Calculated properties

Within DFT-PBEsol, trigonal As2 Sr1 Zn2 (P-3m1, trigonal) is found to have an atomic volume of 21.9 Å^3/atom.